LaBiGa2O6 (lanthanum bismuth gallium oxide) (#164) | vdW-DF2 | directional harmonic mean hole mass ⟨1/m_h*⟩⁻¹: 2.391 mₑ